Simulation summary

compound	space group	functional	result
BaDyFe2O5	Pmma, no. 51	r²SCAN+U	elastic constant (C44) 46.5 GPa; elastic constant (C55) 44.0 GPa; elastic constant (C66) 117 GPa
BaSr12Ag6	Im-3	DFT-r2SCAN	elastic constant (C11) 30.2 GPa; elastic constant (C12) 8.9 GPa; elastic constant (C44) 6.0 GPa
MgPtAuZn	I-4m2, no. 119	DFT-r2SCAN	elastic constant (C11) 160 GPa; elastic constant (C12) 108 GPa; elastic constant (C13) 130 GPa; elastic constant (C33) 166 GPa; elastic constant (C44) 67.1 GPa; elastic constant (C66) 17.9 GPa
Ba2V(BO3)2	C2/m, no. 12	r²SCAN+U	elastic constant (C11) 245 GPa; elastic constant (C12) 88.5 GPa; elastic constant (C13) 39.5 GPa; elastic constant (C22) 238 GPa; elastic constant (C23) 64.6 GPa; elastic constant (C33) 97.8 GPa
Y8Se3S4	C2/m	DFT-r2SCAN	elastic constant (C46) -1.9 GPa
MnGa2SeS3	P1, no. 1	DFT-r2SCAN	elastic constant (C44) 35.3 GPa; elastic constant (C55) 35.5 GPa; elastic constant (C66) 29.9 GPa; elastic constant (C14) 0.7 GPa; elastic constant (C15) -2.5 GPa; elastic constant (C16) 3.8 GPa
VO2	Cc, no. 9	r²SCAN+U	elastic constant (C44) 55.5 GPa; elastic constant (C55) 56.8 GPa; elastic constant (C66) 49.6 GPa; elastic constant (C15) -3.8 GPa; elastic constant (C25) -20.9 GPa; elastic constant (C35) 21.6 GPa
SrAg2P4O12	P4/nbm, no. 125	DFT-r2SCAN	elastic constant (C11) 114 GPa; elastic constant (C12) 60.6 GPa; elastic constant (C13) 56.8 GPa; elastic constant (C33) 113 GPa; elastic constant (C44) 26.7 GPa; elastic constant (C66) 43.9 GPa
MgCN2	I-42d, no. 122	DFT-r2SCAN	elastic constant (C11) 62.1 GPa; elastic constant (C12) 36.5 GPa; elastic constant (C13) 80.8 GPa; elastic constant (C33) 219 GPa; elastic constant (C44) 20.3 GPa; elastic constant (C66) 10.0 GPa
MgZn4S5	P3m1	DFT-r2SCAN	elastic constant (C11) 118 GPa; elastic constant (C12) 55.8 GPa; elastic constant (C13) 44.2 GPa; elastic constant (C33) 139 GPa; elastic constant (C44) 25.0 GPa; elastic constant (C14) -0.4 GPa
CdZn2S3	Cc, no. 9	DFT-r2SCAN	elastic constant (C44) 24.7 GPa; elastic constant (C55) 23.7 GPa; elastic constant (C66) 31.9 GPa; elastic constant (C15) 11.5 GPa; elastic constant (C25) -10.5 GPa; elastic constant (C35) 0.3 GPa
C3H15Cl3MnNO3P	P2_1, no. 4	r²SCAN+rVV10	elastic constant (C46) -1.5 GPa
Nd4Os6O19	I23, no. 197	DFT-r2SCAN	elastic constant (C11) 283 GPa; elastic constant (C12) 39.3 GPa; elastic constant (C44) 36.6 GPa
LaMg3Rh	P21/m	DFT-r2SCAN	elastic constant (C44) 12.5 GPa; elastic constant (C55) 17.2 GPa; elastic constant (C66) 23.3 GPa; elastic constant (C15) 3.3 GPa; elastic constant (C25) -1.2 GPa; elastic constant (C35) -5.4 GPa
La3FeSb	Pm-3m, no. 221	r²SCAN+rVV10	elastic constant (C11) 83.0 GPa; elastic constant (C12) 47.3 GPa; elastic constant (C44) 40.0 GPa
La2SeSF2	P4mm, no. 99	DFT-r2SCAN	elastic constant (C11) 152 GPa; elastic constant (C12) 64.6 GPa; elastic constant (C13) 70.9 GPa; elastic constant (C33) 122 GPa; elastic constant (C44) 45.3 GPa; elastic constant (C66) 54.9 GPa
TiO(SO4)·H2O	P2_12_12_1, no. 19	DFT-r2SCAN	elastic constant (C11) 104 GPa; elastic constant (C12) 11.8 GPa; elastic constant (C13) 18.7 GPa; elastic constant (C22) 95.2 GPa; elastic constant (C23) 14.8 GPa; elastic constant (C33) 44.3 GPa
FeCrTeO6	P4_2nm, no. 102	r²SCAN+U	elastic constant (C11) 274 GPa; elastic constant (C12) 182 GPa; elastic constant (C13) 145 GPa; elastic constant (C33) 436 GPa; elastic constant (C44) 114 GPa; elastic constant (C66) 203 GPa
Mn(BH4)2	P-4n2, no. 118	DFT-r2SCAN	elastic constant (C11) 36.5 GPa; elastic constant (C12) 28.5 GPa; elastic constant (C13) 26.4 GPa; elastic constant (C33) 47.5 GPa; elastic constant (C44) 11.1 GPa; elastic constant (C66) 22.1 GPa
C4H5N3I2	P-1	r²SCAN+rVV10	elastic constant (C24) -0.1 GPa; elastic constant (C25) 0.6 GPa; elastic constant (C26) 7.1 GPa; elastic constant (C34) -1.3 GPa; elastic constant (C35) -0.8 GPa; elastic constant (C36) 0.5 GPa
Ba5Al2As6	Pbam	r²SCAN+rVV10	elastic constant (C44) 26.5 GPa; elastic constant (C55) 27.3 GPa; elastic constant (C66) 25.2 GPa
ordered La3AsTe1.5S0.5	C2/m, no. 12	r²SCAN+rVV10	elastic constant (C44) 70.7 GPa; elastic constant (C55) 31.3 GPa; elastic constant (C66) 25.0 GPa; elastic constant (C15) 21.2 GPa; elastic constant (C25) -12.4 GPa; elastic constant (C35) -10.0 GPa
Hf6RuSb2	P-62m, no. 189	DFT-r2SCAN	elastic constant (C11) 216 GPa; elastic constant (C12) 108 GPa; elastic constant (C13) 90.1 GPa; elastic constant (C33) 193 GPa; elastic constant (C44) 86.8 GPa
AgAuS	P2_1/m, no. 11	r²SCAN+rVV10	elastic constant (C46) -3.2 GPa